r2SCAN+U run on MnTaO4 (P-1, #2) finished: D_calc = 7.51 g/cm3, E_hull (compound itself excluded from the hull) = -4 meV per atom
r2SCAN+rVV10 run on Tl2BiSbTe4 (R-3m, #166) finished: D_calc = 7.63 g/cm3, E_hull (compound itself excluded from the hull) = 1 meV per atom, cohesive energy E_c = 2.80 eV atom⁻¹
r2SCAN run on Ba2Rh3Sn5 (Ibam, #72) finished: D_calc = 8.00 g/cm3, E_hull (compound itself excluded from the hull) = 36 meV per atom, cohesive energy E_c = 4.29 eV atom⁻¹, density of states at the Fermi level = 0.56 per eV per atom
r2SCAN+rVV10 run on OsSbS (P21/c, #14) finished: D_calc = 10.30 g/cm3, E_hull (compound itself excluded from the hull) = -51 meV per atom, cohesive energy E_c = 5.17 eV atom⁻¹; vs lab value: density 10.35 g/cm³ (arsenopyrite type, 298 K, X-ray density)
r2SCAN+U run on manganese orthosilicate olivine finished: D_calc = 4.12 g/cm3; vs lab value: density 4.1 g/cm³ (293 K)
optB86b-vdW run on PdSeI2 (P-1, #2) finished: D_calc = 6.23 g/cm3, E_hull (compound itself excluded from the hull) = 26 meV per atom
r2SCAN run on Sc3Fe2Si3 (Cmcm, #63) finished: D_calc = 4.29 g/cm3, E_hull (compound itself excluded from the hull) = 4 meV per atom, cohesive energy E_c = 5.10 eV atom⁻¹, density of states at the Fermi level = 0.35 per eV per atom
r2SCAN+rVV10 run on CaSbS2I (C2/m, #12) finished: D_calc = 4.14 g/cm3, E_hull (compound itself excluded from the hull) = 25 meV per atom, cohesive energy E_c = 3.72 eV atom⁻¹
r2SCAN run on K2Na4Be2O5 (P42/mnm) finished: D_calc = 2.55 g/cm3, E_hull (compound itself excluded from the hull) = -37 meV per atom, cohesive energy E_c = 4.07 eV atom⁻¹
r2SCAN run on TiCoSi (Pnma) finished: D_calc = 5.80 g/cm3, E_hull (compound itself excluded from the hull) = -39 meV per atom, cohesive energy E_c = 5.46 eV atom⁻¹, density of states at the Fermi level = 0.45 per eV per atom
r2SCAN run on aluminum (Al) (Fm-3m, #225) finished: D_calc = 2.83 g/cm3, E_hull (compound itself excluded from the hull) = 0 meV per atom, cohesive energy E_c = 3.60 eV atom⁻¹, density of states at the Fermi level = 0.37 per eV per atom; vs lab value: density 2.7 g/cm³ (cast), cohesive energy 3.34 eV per atom
r2SCAN run on NaBaScSi2O7 (P21/m, #11) finished: D_calc = 3.87 g/cm3, E_hull (compound itself excluded from the hull) = -1 meV per atom, cohesive energy E_c = 6.23 eV atom⁻¹
r2SCAN run on NbV2P (P42/n, #86) finished: D_calc = 6.69 g/cm3, E_hull (compound itself excluded from the hull) = 123 meV per atom, cohesive energy E_c = 5.44 eV atom⁻¹, density of states at the Fermi level = 0.69 per eV per atom
r2SCAN run on Al2GeS (I-42d, #122) finished: D_calc = 3.02 g/cm3, E_hull (compound itself excluded from the hull) = 41 meV per atom, cohesive energy E_c = 4.01 eV atom⁻¹
r2SCAN run on TiAsTe (Immm) finished: D_calc = 6.83 g/cm3, E_hull (compound itself excluded from the hull) = 14 meV per atom, cohesive energy E_c = 4.03 eV atom⁻¹, density of states at the Fermi level = 0.12 per eV per atom
r2SCAN run on Ga2GeO5 (Cmcm, #63) finished: D_calc = 5.67 g/cm3, E_hull (compound itself excluded from the hull) = 56 meV per atom, cohesive energy E_c = 4.90 eV atom⁻¹; vs lab value: Ga2GeO5 (Pnnm): density 4.98 g/cm³
r2SCAN+rVV10 run on yttrium oxytelluride (Y2O2Te) (I4/mmm, #139) finished: D_calc = 5.91 g/cm3, E_hull (compound itself excluded from the hull) = -128 meV per atom, cohesive energy E_c = 6.68 eV atom⁻¹
r2SCAN run on Fe6CoSi (P4/mmm, #123) finished: D_calc = 7.68 g/cm3, E_hull (compound itself excluded from the hull) = 29 meV per atom, cohesive energy E_c = 4.82 eV atom⁻¹, density of states at the Fermi level = 0.53 per eV per atom
r2SCAN run on Y3Pd (Pnma, #62) finished: D_calc = 5.48 g/cm3, E_hull (compound itself excluded from the hull) = -12 meV per atom, cohesive energy E_c = 4.60 eV atom⁻¹, density of states at the Fermi level = 0.92 per eV per atom
HSE06 run on Mn3Se2S4 (P3m1) finished: D_calc = 3.65 g/cm3, E_hull (compound itself excluded from the hull) = 258 meV per atom
r2SCAN run on Mg2Rh5BeB2 (P4/mbm, #127) finished: D_calc = 8.23 g/cm3, E_hull (compound itself excluded from the hull) = -47 meV per atom, cohesive energy E_c = 5.32 eV atom⁻¹, density of states at the Fermi level = 0.28 per eV per atom
r2SCAN run on TaCoNi2 (Pmmn, #59) finished: D_calc = 12.29 g/cm3, E_hull (compound itself excluded from the hull) = 4 meV per atom, cohesive energy E_c = 5.76 eV atom⁻¹, density of states at the Fermi level = 0.39 per eV per atom
r2SCAN run on ZnAl2GeN4 (I-42m, #121) finished: D_calc = 4.73 g/cm3, E_hull (compound itself excluded from the hull) = 9 meV per atom, cohesive energy E_c = 4.93 eV atom⁻¹
r2SCAN+rVV10 run on wurtzite GaN (P63mc) finished: D_calc = 6.15 g/cm3, E_hull (compound itself excluded from the hull) = -690 meV per atom, cohesive energy E_c = 4.63 eV atom⁻¹; vs lab value: density 6.1 g/cm³ (298 K), cohesive energy 4.48 eV per atom (printed per chemical bond, four bonds per atom pair)